Simulation summary

| formula | space group | system | theory | remark | result |
|---|---|---|---|---|---|
| RbErS2 | R-3m, rhombohedral | pressure: 6 GPa | LDA (VWN) | - | net magnetic moment 0.8 μB per atom |
| CaLaAuCu | F-43m | - | PET-OMAD-S (machine-learned potential) | - | bulk modulus 58 GPa |
| Ba2OTe | P4/nmm, tetragonal | - | DFT-PBEsol | - | onset of strong absorption (10 per μm) 2.711 eV; reflectance at 589 nm 22.48 %; refractive index at 589 nm 2.796; extinction coefficient at 589 nm 0.137; refractive index at 193 nm 1.698; extinction coefficient at 193 nm 1.935 |
| PbMg5Se6 | C2/m | - | DFT-PBEsol | - | formation energy -1.1 eV per atom |
| Mo3WTe8 | Imm2, orthorhombic | -0.8% axial strain in the [100] direction | r²SCAN+rVV10 | - | energy relative to the unstrained cell 0.693 meV/atom; uniaxial stress, positive in tension -1.010 GPa |
| Cu6GaSb | Pmm2, orthorhombic | - | WC | - | density of states within about 0.2 eV of the Fermi level 0.271 states/eV per atom |
| Mn2CoAl3 | P4/mmm, tetragonal | (001) biaxial strain, ε = -3% | PET-OMat-S (machine-learned potential) | - | volume 12 Å³ per atom |
| Ti2Cl3Br3 | Amm2, orthorhombic | (010)-plane biaxial strain: +3%, cell clamped out of plane | r²SCAN+D3(BJ) | - | onset of strong absorption (10 per μm) 1.293 eV; reflectance at 589 nm 12.13 %; refractive index at 589 nm 2.016; extinction coefficient at 589 nm 0.285; refractive index at 193 nm 1.517; extinction coefficient at 193 nm 0.992 |
| MgCu2O3 | Pmmn, orthorhombic | +1% axial strain in the [100] direction | DFT-r2SCAN | - | longest distance from Cu to its first shell of neighbours 2.040 Å; mean transverse strain -0.333 % |
| Al5NAs2P2 | R3m, rhombohedral | - | PET-OMat-S (machine-learned potential) | - | volume 20 Å³ per atom |
| B4P3As | R3m, rhombohedral | - | DFT-HSE06 | doubtful: it includes the strain energy of another functional's geometry | formation energy -0.4 eV per atom |
| γ-glycine (C2H5NO2) | - | pressure: 4 GPa | HSE06+D3 | - | change in volume -9.947 % |
| HgTcF6 | C2/m, monoclinic | - | r²SCAN+D3(BJ) | doubtful: two programs disagree under rev-vdW-DF2 | lattice constant b 7.790 Å; lattice constant c 5.479 Å |
| Li2CaNb2O7 | I4/mmm, tetragonal | - | SevenNet-0 (machine-learned potential) | - | bulk modulus 99 GPa |
| Sc2Ti3N4 | P-3m1, trigonal | - | DFT-r2SCAN | - | formation energy -1.9 eV per atom |
| IrRu4Ag | P3m1, trigonal | - | MACE-MPA-0 (machine-learned potential) | without LO-TO splitting | highest zone-center phonon frequency 209 cm⁻¹ |
| NbSeS | R-3m, rhombohedral | - | rev-vdW-DF2 | - | density of states within about 0.2 eV of the Fermi level 0.619 states/eV per atom |
| RbTe | Pbam, orthorhombic | uniaxial [100] strain of +2.4%, laterally clamped | DFT-PBEsol | - | hole mass (harmonic mean over directions) 0.569 m_e; energy relative to the unstrained cell 1.321 meV/atom; uniaxial stress, positive in tension 0.468 GPa |
| PdAgSb4 | P4/mmm | - | DFT-HSE06 | - | calculated band gap 0.0 eV |
| n = 2 Ruddlesden–Popper Ba3Hf2S7 | - | shear strain of +3.6% between the [110] and [001] directions | SevenNet-0 (machine-learned potential) | - | energy relative to the unstrained cell 2.067 meV/atom; shear stress 0.679 GPa |
| MgGa2GeO6 | R3, rhombohedral | lattice fixed to that of MgGa2SnO6 | DFT-r2SCAN | - | hole mass (harmonic mean over directions) 1.960 m_e; median energy of the optical transitions 10.06 eV |
| PbGe2SSe2 | Imm2, orthorhombic | - | r²SCANh | - | onset of strong absorption (10 per μm) 1.751 eV; reflectance at 589 nm 48.61 %; refractive index at 589 nm 5.135; extinction coefficient at 589 nm 1.526; refractive index at 193 nm 1.150; extinction coefficient at 193 nm 2.161 |
| Co2PtPd | P4/nmm, tetragonal | - | DFT-PBEsol | - | lattice constant a 2.654 Å; lattice constant c 14.48 Å; density 13.65 g/cm³; mean distance to the nearest neighbour 2.547 Å |
| C4H6Cl10Ge4 | P-1 | -1% uniaxial strain along [010] | HSE06+D3 | - | longest distance from C to its first shell of neighbours 1.097 Å; mean transverse strain -0.054 % |